Computed values

* Ni5Pt (Cmmm): DFT-r2SCAN average QTAIM atomic volume of Ni 10.4 Å³, average QTAIM atomic volume of Pt 16.5 Å³
* tetragonal BaLaF₅ (P4/mmm, #123): DFT-r2SCAN cell volume per atom 15.6 Å^3/atom
* Mg3ZrIr4 (P4/mmm): DFT-r2SCAN N(EF) 0.32 per eV per atom
* Nb2V5Mo5 (C2/m): DFT-r2SCAN elastic modulus c46 15.4 GPa
* orthorhombic Hf₂ZrFe₄Si₄ (Immm, #71): DFT-r2SCAN normalized volume derivative of the magnetic moment, (V/M)(dM/dV) 1.59, B 153 GPa
* cubic Yb₄As₃: r2SCAN+rVV10 net magnetization 0.14 μB per atom
* monoclinic CdGe₅Br₁₂ (C2/m, #12): DFT-HSE06 theoretical electronic band gap 3.04 eV
* orthorhombic Lu₃Cu₃Ga₈ (Immm, #71): DFT-r2SCAN average net Bader charge per Lu atom 1.56 e, average net Bader charge per Cu atom -0.34 e, average net Bader charge per Ga atom -0.46 e
* tetragonal Cs₂SrU₂S₇ (I4/mmm, #139): r2SCAN+rVV10 me* (DOS) 11 m0, NC (300 K) 9.1e+20 cm^-3, CB1–CB2 separation within the CBM spin channel 0.00 eV, mdh* 27 m0, NV (300 K) 3.5e+21 cm^-3, spacing between the uppermost valence band and the next one of like spin 0.00 eV
* rhombohedral Ca₃LaZn₈ (R3m, #160): DFT-r2SCAN bulk elastic modulus 55 GPa
* orthorhombic PtCr₂O₆ (Pnnm, #58): DFT-HSE06 maximum magnitude of the atomic-sphere moment μ(Cr) 1.86 Bohr magnetons
* monoclinic RbScP₂S₇ (C2, #5): DFT-HSE06 theoretical electronic band gap 3.12 eV